Within DFT-r2SCAN, TiSn (P63/mmc) is found to have a density ρ of 5.131 g cm⁻³, an average nearest-neighbour interatomic distance of 2.721 Å, a lattice constant a of 4.783 Å, a c of 5.441 Å and an average Ti-site bond length (4 nearest neighbors) of 2.741 Å.
Within CHGNet 0.3.0 (machine-learned potential), Sn$_{3}$Hf$_{3}$C$_{4}$Ge$_{2}$ (P3m1, #156) (pressure: 1 GPa) is found to have a mean atomic volume of 18.9 Å³ per atom.
Zr$_{2}$Pt$_{6}$B (Fm-3m, #225) (same cell size and shape as V$_{2}$Pt$_{6}$B) was studied in DFT-r2SCAN, where its average nearest-neighbour interatomic distance equals 2.265 Å and its average Zr-site bond length (12 nearest neighbors) equals 2.855 Å.
Within DFT-PBEsol, In$_{2}$SnCl$_{4}$ (C2/m, #12) is found to have an average first-shell bond length around the Cl site of 3.048 Å.
Within mBJ, SnGe$_{5}$SeTe$_{5}$ (Cm, #8) (+3% [001] uniaxial strain, lateral dimensions fixed) is found to have a calculated bandgap of 0.57 eV.
BaSrCuP$_{2}$ (Cmc2$_{1}$, #36) (ε$_{biax}$ = -1% in the (001) plane) was studied in DFT-r2SCAN, where its electronic density of states near the Fermi level (within about 0.2 eV) equals 0.559 states/eV per atom, its E$_{strain}$ equals 1.525 meV atom⁻¹ and its avg. in-plane stress (+ = tension) equals -0.827 GPa.
Within MS-B86bl, FeIr$_{3}$ (Pm-3m, #221) is found to have a mean atomic volume of 13.6 Å³ per atom.
SnBi$_{4}$S$_{7}$ (Cm, #8) (uniaxially strained by -3% along [100]) was studied in SevenNet-0 (machine-learned potential), where its E$_{strain}$ equals 1.838 meV atom⁻¹ and its uniaxial stress (tension positive) equals -0.714 GPa.
Within MACE-MPA-0 (machine-learned potential), Ba$_{2}$CoPO$_{6}$ (Fm-3m, #225) is found to have a mean atomic volume of 12.3 Å³ per atom.
Within SCAN, CaN6 (Fddd) (-3.6% biaxial strain in the (100) plane) (remark: doubtful) is found to have an orientationally averaged effective hole mass (harmonic average) of 3.535 m_e.
Within MACE-MPA-0 (machine-learned potential), Y2BiS2 (I4/mmm) is found to have a mean atomic volume of 27.9 Å³ per atom.
SrSc$_{2}$S$_{4}$ (I422, #97) (same cell size and shape as SrAl$_{2}$S$_{4}$) was studied in MVS, where its electron effective mass m* equals 0.88 m_e.
rutile-type WO$_{2}$ (pressure: 1.5 GPa) was studied in DFT-r2SCAN, where its relative change in volume ΔV/V$_{0}$ equals -0.448 %.
BaMgAg (P4/nmm, #129) was studied in DFT-r2SCAN, where its E$_{f}$ equals -0.19 eV atom⁻¹.
Within DFT (LDA), MgK2SnS4 (P-42m) is found to have a mean atomic volume of 28.6 Å³ per atom.
Within DFT (LDA), CaPtGe$_{2}$ (R-3m, #166) (same cell size and shape as BaPtGe$_{2}$) is found to have an electronic density of states near the Fermi level (within about 0.2 eV) of 0.323 states/eV per atom and a ⟨v$_{F}$⟩ of 7.084 10⁵ m/s.
WGe$_{2}$ (I4/mmm, #139) ((110) in-plane biaxial strain of +2.4%, no out-of-plane cell relaxation) was studied in MACE-MPA-0 (machine-learned potential), where its E$_{strain}$ equals 21.70 meV atom⁻¹ and its avg. in-plane stress (+ = tension) equals 8.600 GPa.
MgPt4PdSb (P4/mmm) (-1.5% biaxial strain in the (001) plane) was studied in DFT-HSE06, where its electronic density of states near the Fermi level (within about 0.2 eV) equals 0.244 states/eV per atom.
Mo$_{3}$Hg (Pm-3n, #223) was studied in PET-OMat-S (machine-learned potential), where its mean atomic volume equals 16.7 Å³ per atom.
RuPtP (F-43m, #216) was studied in MS1, where its mean atomic volume equals 14.2 Å³ per atom.
Zr$_{2}$Nb$_{3}$CrN$_{6}$ (P3m1, #156) (ferromagnetic configuration) was studied in DFT (LDA), where its net magnetization equals 0.16 μB/atom.
Cu$_{2}$NiSn (P4/nmm, #129) was studied in PET-OMat-S (machine-learned potential), where its bulk modulus K equals 127 GPa.
Within r²SCAN+D3(BJ), TiRe$_{2}$S$_{4}$Se$_{2}$ (P3m1, #156) (pressure: 4 GPa) is found to have a mean atomic volume of 18.6 Å³ per atom.
Within MACE-MPA-0 (machine-learned potential), LuInOSe2 (P4/nmm) is found to have a mean atomic volume of 21.3 Å³ per atom.
Within DFT (LDA), Mn$_{2}$HgC (R-3m, #166) is found to have a net magnetization of 1.07 μB/atom.
Within PET-OMat-S (machine-learned potential), TiWAl$_{10}$ (P312, #149) is found to have a bulk modulus K of 106 GPa.
Within DFT-HSE06, ordered Sr$_{0.5}$Ca$_{0.5}$F$_{2}$ (P4/mmm, #123) (ε$_{biax}$ = -2% in the (001) plane) is found to have an out-of-plane strain ε$_{⊥}$ for the (001) orientation of 1.245 %.
Cr$_{3}$P$_{4}$ (Immm, #71) was studied in DFT-r2SCAN, where its electronic density of states near the Fermi level (within about 0.2 eV) equals 0.405 states/eV per atom.
bixbyite-type Ni$_{2}$O$_{3}$ was studied in LAK, where its net magnetization equals 0.40 μB/atom.
CuAlOSe (P4/nmm, #129) (pressure: 1 GPa) was studied in DFT-HSE06, where its electronic density of states near the Fermi level (within about 0.2 eV) equals 0.106 states/eV per atom.
TeS (P6$_{3}$/mmc, #194) was studied in DFT-r2SCAN, where its mean atomic volume equals 23.3 Å³ per atom.
Within DFT-PBEsol, HfTa$_{4}$C$_{3}$N (Cm, #8) (+1% [100] uniaxial strain, lateral dimensions fixed) is found to have a 589 nm reflectivity of 58.58 %, a refractive index n (λ = 589 nm) of 3.250, an optical constant k at λ = 589 nm of 3.650, a refractive index n (λ = 193 nm) of 2.234 and an optical constant k at λ = 193 nm of 1.959.